Crystal & Space group & System & Theory & Remark & Result & expt. \\
\hline
tetragonal Cu$_{3}$Hg$_{2}$Ga$_{3}$Ge$_{4}$Te$_{16}$ & P$\bar{4}$, #81 & - & r²SCAN & - & net magnetic moment μ 0.00 μB/atom & - \\
Ce2O2Se & P-3m1 & temperature: 300 & Boltzmann equation in PET-OMat, on a structure that the potential relaxed and DFT didn't & - & off-diagonal share of the lattice thermal conductivity at 300 K in an MLIP-based BTE calculation 1.34 %; 4-phonon scattering normalised by total scattering for heat-transporting modes at 300 K (phonon Boltzmann equation, MLFF) 5.1 %; κ-weighted median phonon MFP (MLIP, BTE, 300 K) 37.2 nm; BTE-calculated a-axis lattice thermal conductivity κ$_{L}$ at T = 300 K using a machine learning potential (MLP) 6.54 W/m-K; κ$_{lat}$ along the b axis at 300 K from the phonon Boltzmann equation with a machine-learned potential 6.54 W/m-K; κ$_{L}$,c(300 K) from MLIP + phonon BTE 6.01 W/m-K & - \\
rhombohedral SrLa$_{2}$Si$_{2}$S$_{2}$(01$\bar{1}$8) slab & R$\bar{3}$m, #166 & - & PBEsol & - & work function φ 3.21 eV & - \\
trigonal GaAl$_{3}$P$_{4}$ & P3m1, #156 & temperature: 300, grain: 20 & r²SCAN+rVV10 & - & lattice contribution to the c-axis thermal conductivity at 300 K from Boltzmann transport theory at the r2SCAN level 37.60 W/m-K & - \\
rock-salt tin arsenide & - & - & r²SCAN & - & formation energy from the elements -0.05 eV/atom & - \\
tetragonal Mg$_{2}$ZnSb$_{6}$ & I4$_{1}$22, #98 & - & r²SCAN+rVV10 & - & atomic volume 29.6 Å3/atom & - \\
tetragonal Cu$_{4}$WO$_{5}$ & I$\bar{4}$, #82 & - & r²SCAN+U & - & rigidity modulus 11 GPa; Young modulus 29 GPa & - \\
CsTmCoS3 & Cmcm & - & HSE06 & 4f levels left out & calculated smallest direct gap 2.54 eV; bandgap calculated with spin–orbit coupling (SOC) 2.49 eV & - \\
tetragonal dimolybdenum boride & - & - & r²SCAN & - & formation energy from the elements -0.33 eV/atom & formation enthalpy = -25.5 kcal/mol, or -0.369 eV/atom (298 K) \\
Ag2TaNbO6 & R3 & (02-21) surface & r²SCAN & - & surface energy σ 0.94 J/m^2 & - \\
cubic Pb$_{3}$Re$_{3}$O$_{11}$(1 1 1) slab & Pn$\bar{3}$, #201 & - & r²SCAN & - & surface energy σ 0.25 J/m^2 & - \\
tetragonal Co$_{8}$Pt & I4/mmm, #139 & - & r²SCAN & - & highest magnetic moment on any atom 2.01 μB; saturation magnetisation μ_0M_s 1.76 T; abs((N_↑ − N_↓)/(N_↑ + N_↓)) at E$_{F}$ 62 %; magnetic energy difference ΔE = E$_{other}$ − E$_{FM}$ (lowest-energy other order) 224 meV per magnetic atom & - \\
monoclinic CaMnAlF$_{7}$(1 0 1) slab & P2/m, #10 & - & r²SCAN+U & - & surface energy σ 0.58 J/m^2 & - \\
RbLaSiO4 & P212121 & - & r²SCAN & - & calculated bandgap 5.02 eV & - \\
tetragonal ScNb$_{4}$C$_{4}$H & I4/m, #87 & - & r²SCAN & - & formation energy from the elements -0.71 eV/atom & - \\
monoclinic TiV$_{2}$C$_{3}$ & C2/m, #12 & - & r²SCAN & - & rigidity modulus 220 GPa; Young modulus 531 GPa & - \\